Simulation summary

a-SiOₓ (x = 1.75, Si40O70 model), one Ar atom, at the saddle point of the hop through one cell's limiting aperture, a ring window of 7 Si and 7 O atoms, centered 1.89 Å from the closest atom of the undeformed glass, nearest contact Ar–O 2.57 Å; r²SCAN+rVV10 (remark: the glass is a bond-switching model); net charge on the Ar atom by Bader partitioning: -0.01 e; maximum displacement d_max of any glass atom: 0.71 Å; deformation energy of the glass: 0.89 eV
amorphous Si36F8O68 representing fluorosilicate glass (SiOF) with 7 at.% F, one Ar atom, at the saddle point of the hop through one cell's limiting aperture, a ring window of 11 Si and 11 O atoms, centered 2.1 Å from the closest atom of the undeformed glass, nearest contact Ar–O 2.78 Å; r²SCAN+rVV10 (remark: the glass is a bond-switching model); net charge on the Ar atom by Bader partitioning: 0.00 e; maximum displacement d_max of any glass atom: 0.81 Å; deformation energy of the glass: 0.45 eV
vitreous GeS2, one Ar atom, lowest-energy interstitial site of one cell, centre 3.77 Å from the nearest pristine host atom, shortest contact with the host Ar···S 3.76 Å, static configuration; r²SCAN+rVV10 (remark: a learned potential made the glass); net charge on the Ar atom by Bader partitioning: -0.02 e; maximum displacement d_max of any glass atom: 0.03 Å; deformation energy of the glass: 0.00 eV
SiO2 (amorphous, densified), one Ar atom, at the saddle point of the hop through one cell's limiting aperture, a ring window of 8 Si and 8 O atoms, centered 1.71 Å from the closest atom of the undeformed glass, nearest contact Ar–O 2.52 Å; r²SCAN+rVV10 (remark: the glass is a bond-switching model); net charge on the Ar atom by Bader partitioning: -0.01 e; maximum displacement d_max of any glass atom: 1.05 Å; deformation energy of the glass: 0.95 eV; host distortion energy retained after the gas is removed: 0.08 eV
amorphous H12Si108 (a-Si:H, 10 at.% H), one Ar atom, lowest-energy interstitial site of one cell, centre 2.48 Å from the nearest pristine host atom, shortest contact with the host Ar···H 2.63 Å, static configuration; r²SCAN+rVV10 (remark: a learned potential made the glass); net charge on the Ar atom by Bader partitioning: -0.03 e; maximum displacement d_max of any glass atom: 0.18 Å; deformation energy of the glass: 0.03 eV
amorphous SiOCN with 11% H (modelled as Si40O40N18C10H14), one Ar atom, at one cell's lowest site, centred 2.78 Å from the nearest atom of the undisturbed glass, closest contact Ar to H 2.78 Å, at rest; r²SCAN+rVV10 (remark: the glass is a bond-switching model); net charge on the Ar atom by Bader partitioning: 0.00 e; maximum displacement d_max of any glass atom: 0.03 Å; deformation energy of the glass: 0.00 eV
vitreous Nb2O5, one Ar atom, lowest-energy interstitial site of one cell, centre 2.98 Å from the nearest pristine host atom, shortest contact with the host Ar···O 3.15 Å, static configuration; r²SCAN+rVV10 (remark: a learned potential made the glass; bonds of the glass change); net charge on the Ar atom by Bader partitioning: 0.00 e; maximum displacement d_max of any glass atom: 0.47 Å; deformation energy of the glass: 0.02 eV
methyl-terminated OSG (SiCOH) with Me/Si = 1.0 (Si22C22O33H66 cell), one Ar atom, at the transition state in the bottleneck of one simulation cell, centered 1.78 Å from the nearest atom of the unperturbed glass, shortest contact Ar···H 2.56 Å; r²SCAN+rVV10 (remark: the glass is a bond-switching model); net charge on the Ar atom by Bader partitioning: -0.01 e; maximum displacement d_max of any glass atom: 1.60 Å; deformation energy of the glass: 0.33 eV
amorphous AlN, one Ar atom, at one cell's lowest site, centred 1.99 Å from the nearest atom of the undisturbed glass, closest contact Ar to N 2.60 Å, at rest; r²SCAN+rVV10 (remark: a learned potential made the glass; bonds of the glass change); net charge on the Ar atom by Bader partitioning: -0.13 e; maximum displacement d_max of any glass atom: 0.71 Å; deformation energy of the glass: 0.36 eV
amorphous silicon oxycarbide with 9% C and no H (modelled as Si42C10O64), one Ar atom, at one cell's bottleneck, in a ring of 12 Si, 1 C and 11 O atoms, centred 2.79 Å from the nearest atom of the undisturbed glass, closest contact Ar to O 2.88 Å, at the transition state; r²SCAN+rVV10 (remark: the glass is a bond-switching model; the top is approximate, as no saddle converged); net charge on the Ar atom by Bader partitioning: 0.00 e; maximum displacement d_max of any glass atom: 0.08 Å; deformation energy of the glass: 0.02 eV
vitreous Al3O3N, one Ar atom, transition state at the bottleneck of one cell, in a ring of 5 Al, 1 N and 4 O atoms, centered 1.76 Å from the nearest atom of the unperturbed glass, shortest contact Ar–O 2.42 Å; r²SCAN+rVV10 (remark: a learned potential made the glass; bonds of the glass change); net charge on the Ar atom by Bader partitioning: -0.10 e; maximum displacement d_max of any glass atom: 1.67 Å; deformation energy of the glass: 1.96 eV; host distortion energy retained after the gas is removed: 0.59 eV
vitreous Si4O5N2, one Ar atom, transition state at the bottleneck of one cell, in a ring of 6 Si, 1 N and 5 O atoms, centered 1.97 Å from the nearest atom of the unperturbed glass, shortest contact Ar–O 2.54 Å; r²SCAN+rVV10 (remark: a learned potential made the glass); net charge on the Ar atom by Bader partitioning: -0.02 e; maximum displacement d_max of any glass atom: 0.61 Å; deformation energy of the glass: 0.85 eV
vitreous Si2N2O, one Ar atom, at one cell's bottleneck, in a ring of 5 Si, 4 N and 1 O atoms, centred 2.05 Å from the nearest atom of the undisturbed glass, closest contact Ar to Si 2.43 Å, at the transition state; r²SCAN+rVV10 (remark: a learned potential made the glass); net charge on the Ar atom by Bader partitioning: -0.08 e; maximum displacement d_max of any glass atom: 0.47 Å; deformation energy of the glass: 1.25 eV
amorphous SiO2 with one OH group to six Si (modelled as Si36O75H6), one Ar atom, at one cell's lowest site, centred 3.29 Å from the nearest atom of the undisturbed glass, closest contact Ar to O 3.30 Å, at rest; r²SCAN+rVV10 (remark: the glass is a bond-switching model); net charge on the Ar atom by Bader partitioning: 0.00 e; maximum displacement d_max of any glass atom: 0.01 Å; deformation energy of the glass: 0.00 eV
amorphous Al2SiO5, one Ar atom, at one cell's lowest site, centred 2.91 Å from the nearest atom of the undisturbed glass, closest contact Ar to O 3.00 Å, at rest; r²SCAN+rVV10 (remark: a learned potential made the glass; bonds of the glass change); net charge on the Ar atom by Bader partitioning: -0.01 e; maximum displacement d_max of any glass atom: 0.46 Å; deformation energy of the glass: 0.04 eV
phosphosilicate glass with one P to eight Si (modelled as Si32P4O74), one Ar atom, at one cell's lowest site, centred 3.26 Å from the nearest atom of the undisturbed glass, closest contact Ar to O 3.27 Å, at rest; r²SCAN+rVV10 (remark: the glass is a bond-switching model); net charge on the Ar atom by Bader partitioning: 0.00 e; maximum displacement d_max of any glass atom: 0.02 Å; deformation energy of the glass: 0.00 eV
borophosphosilicate glass with three B and two P to 14 Si (modelled as Si28B6P4O75), one Ar atom, at one cell's bottleneck, in a ring of 5 Si, 1 B, 1 P and 7 O atoms, centred 2.24 Å from the nearest atom of the undisturbed glass, closest contact Ar to B 2.65 Å, at the transition state; r²SCAN+rVV10 (remark: the glass is a bond-switching model); net charge on the Ar atom by Bader partitioning: 0.00 e; maximum displacement d_max of any glass atom: 0.55 Å; deformation energy of the glass: 0.42 eV
hydrogenated amorphous carbon (a-C:H) with 36% H (modelled as C96H54), one Ar atom, at one cell's bottleneck, centred 1.6 Å from the nearest atom of the undisturbed glass, closest contact Ar to H 2.04 Å, at the transition state; r²SCAN+rVV10 (remark: the glass is a bond-switching model); net charge on the Ar atom by Bader partitioning: -0.01 e; maximum displacement d_max of any glass atom: 0.79 Å; deformation energy of the glass: 0.88 eV
vitreous Al2O3, one Ar atom, at the saddle point of the hop through one cell's limiting aperture, a ring window of 5 Al and 5 O atoms, centered 1.87 Å from the closest atom of the undeformed glass, nearest contact Ar–O 2.41 Å; r²SCAN+rVV10 (remark: a learned potential made the glass; bonds of the glass change); net charge on the Ar atom by Bader partitioning: -0.09 e; maximum displacement d_max of any glass atom: 0.86 Å; deformation energy of the glass: 2.19 eV; host distortion energy retained after the gas is removed: 0.27 eV
organosilicate glass (SiCOH) with CH2 as a quarter of its bridges (modelled as Si32C16O48H32), one Ar atom, at one cell's lowest site, centred 2.85 Å from the nearest atom of the undisturbed glass, closest contact Ar to H 2.88 Å, at rest; r²SCAN+rVV10 (remark: the glass is a bond-switching model); net charge on the Ar atom by Bader partitioning: 0.00 e; maximum displacement d_max of any glass atom: 0.06 Å; deformation energy of the glass: 0.00 eV
a-SiBCN containing 8 at.% H (Si28B24N54C8H10 cell), one Ar atom, at one cell's bottleneck, in a ring of 4 Si, 4 B, 2 C and 6 N atoms, centred 1.71 Å from the nearest atom of the undisturbed glass, closest contact Ar to H 2.22 Å, at the transition state; r²SCAN+rVV10 (remark: the glass is a bond-switching model); net charge on the Ar atom by Bader partitioning: -0.03 e; maximum displacement d_max of any glass atom: 0.72 Å; deformation energy of the glass: 0.48 eV
amorphous BN with sp² bonding, one Ar atom, lowest-energy interstitial site of one cell, centre 3.15 Å from the nearest pristine host atom, shortest contact with the host Ar···B 3.16 Å, static configuration; r²SCAN+rVV10 (remark: the glass is a bond-switching model); net charge on the Ar atom by Bader partitioning: -0.02 e; maximum displacement d_max of any glass atom: 0.04 Å; deformation energy of the glass: 0.01 eV
methyl-terminated OSG (SiCOH) with Me/Si ≈ 0.67 (Si27C18O45H54 cell), one Ar atom, lowest-energy interstitial site of one cell, centre 2.71 Å from the nearest pristine host atom, shortest contact with the host Ar···H 2.83 Å, static configuration; r²SCAN+rVV10 (remark: the glass is a bond-switching model); net charge on the Ar atom by Bader partitioning: -0.01 e; maximum displacement d_max of any glass atom: 0.35 Å; deformation energy of the glass: 0.02 eV